Computed values

The reaction O-H* + Mo(NtBu)2(NMe2)2 → O-Mo(NtBu)(NHtBu)(NMe2)2* (Mo(NtBu)2(NMe2)2 = bis(tert-butylimido)bis(dimethylamido)molybdenum) on amorphous SiO2 film surface with an areal OH density of 4.1/nm² (in-plane cell area 1.45 nm², pressure of the gas 10 Pa) was studied in transition-state theory on ωB97M-V//r2SCAN+rVV10 (remark: r2SCAN+rVV10 missed its lab check on sticking probabilities; a lower path may exist; one patch of a glass that a learned potential made; the adsorbed and transition states count from slightly different forms of the surface; the reference surface relaxed to a lower form; the slab has a lower form; with estimated vibrations), where its log10 of the rate constant of the reaction from the adsorbed state in s⁻¹ (250 °C) equals 7.8.